Within LDA, Zn substituting for Ni (ZnNi) in CuNiP in No. 216 (1 out of 8) is found to have an electronic density of states near the Fermi level (within about 0.4 eV) of 0.560 states/eV per atom.
A neutral Hf vacancy defect (VHf) (site 1 of 3) in Hf5Ru6Zr in No. 65 (supercell of 36 atoms) was studied in r²SCAN, where its electronic density of states near the Fermi level (within about 0.4 eV) equals 0.269 states/eV per atom.
A neutral Fe vacancy in Mn4FeGe3 in P-31m (32-atom cell) was studied in GGA-PBEsol, where its electronic density of states near the Fermi level (within about 0.4 eV) equals 0.746 states/eV per atom, its spin polarisation near the Fermi level equals -29.61 %, its net spin magnetisation per cell equals 47.37 μB and its maximum spin magnetic moment on a single atom equals 2.929 μB.
Al3Ge2Sc3Zn in No. 157 was studied in r²SCAN, where its electronic density of states near the Fermi level (within about 0.4 eV) equals 0.428 states/eV per atom.
Within HSE12s, a neutral Sb vacancy defect (VSb) in SbScSr in No. 139 (supercell of 30 atoms) is found to have an electronic density of states near the Fermi level (within about 0.4 eV) of 0.906 states/eV per atom.
Within HSE06+D3(BJ), a neutral Te vacancy defect (VTe) in Te2Ti in No. 166 (supercell of 36 atoms) is found to have an electronic density of states near the Fermi level (within about 0.4 eV) of 0.366 states/eV per atom.
Si substituting for Pd (site 2 of 2) in TiAl3-type Pd3In in I4/mmm (1 in 24) was studied in GGA-PBEsol, where its electronic density of states near the Fermi level (within about 0.4 eV) equals 0.458 states/eV per atom.
In substituting for Mo (InMo) (site 2 of 2) in C7Mo2Si5 in No. 160 (x_In = 12.5%) was studied in GFN1-xTB (tight binding), where its electronic density of states near the Fermi level (within about 0.4 eV) equals 0.274 states/eV per atom.
Cu substituting for Rh in TiRh3 in Pm-3m (8.33% Cu) was studied in HSEsol, where its electronic density of states near the Fermi level (within about 0.4 eV) equals 0.523 states/eV per atom.
Ge substituting for Sb in Sc2SbO2 in I4/mmm (1 in 5) was studied in LDA, where its electronic density of states near the Fermi level (within about 0.4 eV) equals 0.174 states/eV per atom.
A neutral Sc vacancy defect (VSc) (next to 3 Au, 4 Ga and 1 Zn) in AuGa2Sc4Zn in No. 166 (supercell of 32 atoms) was studied in r²SCAN+D3(BJ)+SOC, where its electronic density of states near the Fermi level (within about 0.4 eV) equals 0.574 states/eV per atom.
NiPdSn in No. 11 was studied in r²SCAN, where its electronic density of states near the Fermi level (within about 0.4 eV) equals 0.384 states/eV per atom.